TaHf3C3Sn (P3m1), at 6 GPa by AM05 => average DOS within approximately ±0.2 eV of the Fermi level 0.455 states/eV per atom
Mn3MgTe4 (P-4m2) by SevenNet-0 (machine-learned potential) => formation energy from the elements -0.30 eV atom⁻¹